DFT results

## ordered Cd0.5Zn0.5Se(11-20) in R3m, 6.2 Å film
GGA-PBEsol results
electron affinity (EA): 4.01 eV

## ordered Sc0.5In0.5N(110) in P4/mmm, 4.6 Å film
GGA-PBEsol results
electron affinity (EA): 3.79 eV

## zinc-blende boron phosphide(110) in F-43m, 9.6 Å film
GGA-PBE results
electron affinity (EA): 4.85 eV

## YTaO4 (yttrium tantalate) in P21, (001) facet, 10.8 Å film
r²SCAN results
electron affinity (EA): 0.72 eV

## SiSSe in P3m1, two-dimensional (2D) nanosheet, 3 layers
r2SCAN+D3(BJ) results
remark: doubtful
electron affinity (EA): 5.66 eV

## ZrO2 (zirconia), film with its surfaces parallel to the (100) planes, about 9 Å thick, with Hf for the outermost Zr
WC results
electron affinity (EA): 2.00 eV

## GaPO4 in C2221, (110) surface, 14.5 Å film
GGA-PBE results
electron affinity (EA): 3.94 eV

## HfSSe in P3m1, two-dimensional (2D) nanosheet, 2 layers
PBE+D3(BJ) results
electron affinity (EA): 5.06 eV

## BN (boron nitride) in F-43m, (110) facet, 16.7 Å film
r²SCAN results
electron affinity (EA): 3.83 eV
measured: BN (cubic, F-43m): electron affinity = -0.3 eV

## ordered PbTe0.5S0.5(11-20) in R-3m, 8.9 Å film
HSE06@PBE results
electron affinity (EA): 3.38 eV

## NaYO2 (sodium yttrium oxide) in R-3m, (11-20) facet, 3.4 Å film
HSE06@PBE results
electron affinity (EA): 1.52 eV

## Bi2InSbTe6, two-dimensional (2D) nanosheet
GGA-PBE results
remark: doubtful
electron affinity (EA): 4.55 eV

## Ga3Al2P3As2(11-20) in R3m, 3.9 Å film
GGA-PBE results
electron affinity (EA): 3.84 eV

## wurtzite indium nitride(11-20), 7.2 Å film
GGA-PBE results
electron affinity (EA): 4.82 eV
measured: InN (P63mc): electron affinity = 5.7 eV

## InGaAl2N4(11-20) in P3m1, 4.9 Å film
GGA-PBE results
electron affinity (EA): 4.30 eV

## α-PtO2 in P-3m1, sheet, 1 layer
WC results
electron affinity (EA): 5.55 eV

## KAsF6 (potassium hexafluoroarsenate) in R-3, (11-20) facet, 11.1 Å film
HSE06@PBE results
electron affinity (EA): 3.41 eV

## rock-salt lithium bromide(001), 13.8 Å film
HSE06@PBE results
electron affinity (EA): 1.41 eV

## PbSnSSe(11-20) in R3m, 6.3 Å film
r²SCAN results
electron affinity (EA): 3.90 eV

## Sb2Se3 (antimony selenide) in Pnma, two-dimensional (2D) nanosheet, 3 layers
HSE06@PBE results
electron affinity (EA): 4.03 eV
measured: Sb2Se3 (Pnma): electron affinity = 4.15 eV

## HInO2(100) in Pmn21, 8.2 Å film
AM05 results
electron affinity (EA): 4.60 eV

## BiSb3Se3Te3 in Pm, sheet, 1 layer
PBE+D3(BJ) results
remark: doubtful
electron affinity (EA): 4.27 eV

## 3R-tungsten disulfide, two-dimensional (2D) nanosheet, 3 layers
HSE06@PBE results
remark: doubtful
electron affinity (EA): 3.53 eV

## Cd4As2S(11-20) in P3m1, 8.9 Å film
GGA-PBEsol results
electron affinity (EA): 4.27 eV